compound & method & remark & single-path rate of adatom descent at the step via atomic exchange at 25 °C [s⁻¹] & single-path rate of adatom descent at the step via atomic exchange at 100 °C [s⁻¹] & single-path rate of adatom descent at the step via atomic exchange at 250 °C [s⁻¹] & single-path rate of adatom descent at the step via atomic exchange at 400 °C [s⁻¹] \\
\hline
a single Ta adatom at a B step (with a triangular microfacet) of Co(0001) & transition-state theory on RPBE & the same calculation in r2SCAN+rVV10 missed its lab check on barriers; the prefactor is assumed, and may be tenfold off & 2.9e+08 & 1.7e+09 & 1.3e+10 & 4e+10 \\